Calculated properties

| compound | system | method | Al–O(ligand) Wiberg bond index | minimum aluminum–water Wiberg bond index | maximum Al–OH₂ Wiberg bond index |
|---|---|---|---|---|---|
| aqueous [Al(NO3)(H2O)5]²⁺ | octahedral, singlet, ligand bound by 1 O; ligand, in any protonation state: nitrate | ωB97M-V/SMD//B3LYP-D4 with no outer waters | 0.41 | 0.37 | 0.38 |